{"compound": "B2Ni2Zr", "space_group": "I4/mmm, No. 139", "method": "r2SCAN", "shear modulus G [GPa]": 152, "Young's modulus [GPa]": 378}
{"compound": "zircon-type AsO4Tm", "method": "HSE06", "remark": "4f levels left out", "theoretical energy band gap [eV]": 6.04}
{"compound": "NaSbClF3", "space_group": "Pbca", "method": "G₀W₀@r²SCAN (with r²SCAN's spin-orbit coupling added)", "theoretical direct QP gap (G₀W₀+SOC) [eV]": 7.42, "theoretical G₀W₀+SOC gap difference E_g(direct) − E_g(fundamental) [eV]": 0.07}
{"compound": "GeNZr3", "space_group": "Cmcm, No. 63", "method": "r2SCAN", "ΔH_f [eV/atom]": -1.31}
{"compound": "La3O6Y", "space_group": "R-3, No. 148", "system": "As_i", "method": "the study of a defect (r²SCAN, against HSE06's band edges)", "defect formation energy for a midgap Fermi level, minimized over the allowed atomic chemical potentials [eV]": 3.16, "formation energy of the interstitial with the Fermi level at midgap, referenced to the pure element [eV]": 3.16}
{"compound": "Ba16LaMn7O32", "space_group": "C2/m, No. 12", "method": "r²SCAN+U", "ΔH_f [eV/atom]": -2.66}
{"compound": "BiIn2Te3", "space_group": "Immm", "system": "(010) surface", "method": "r2SCAN", "r2SCAN molecular adsorption energy of H2O [eV]": -0.37}
{"compound": "Ga2Sc3Zn", "space_group": "P-3m1, No. 164", "system": "(10-10) facet", "method": "r2SCAN", "work function Φ [eV]": 3.60}
{"compound": "ordered Ga0.875Al0.125As", "space_group": "F-43m, No. 216", "system": "Fe_Al", "method": "r²SCAN, against HSE06's band edges", "acceptor ionization energy [eV]": 0.73, "deepest defect level measured from the nearest band edge [eV]": 0.73}
{"compound": "Ga2Mn6N", "space_group": "Fm-3m, No. 225", "method": "r2SCAN", "volume [A^3/atom]": 13.2}
{"compound": "As3Ca2InPt7", "space_group": "I-4m2, No. 119", "system": "(116) facet", "method": "r2SCAN", "γ_surf [J m-2]": 0.93}
{"compound": "Ba2IIn", "space_group": "Cmcm, No. 63", "method": "r²SCAN+rVV10", "ΔH_f [eV/atom]": -1.08}